[r2SCAN with a full core hole] low-density a-InGaZnO₄ model with ρ = 4.75 g·cm⁻³, O atom (neighbours In at 2.09 Å (which has 5 O), In at 2.14 Å (5 O), In at 2.22 Å (5 O), In at 2.32 Å (5 O); 2.66 Å from the defect) at an O vacancy (charge +2; the missing O was bonded to 3 In; nearest metals In at 2.3 Å, In at 2.5 Å, In at 2.7 Å, Ga at 3.2 Å and Ga at 3.6 Å) (remark: such values missed their lab check; a learned potential made the glass): O K-edge absorption onset shift relative to the same atom without the defect = -0.11 eV, O K-edge XANES centroid shift (same atom, with defect minus without) = -0.23 eV